Computed values

| Formula | Symmetry | Case | Theory | S (undoped, T = 300 K) [μV/K] |
|---|---|---|---|---|
| AgPaSe<sub>3</sub> | No. 63 | temperature: 300 | a constant relaxation time in r²SCAN with spin-orbit coupling | 106 |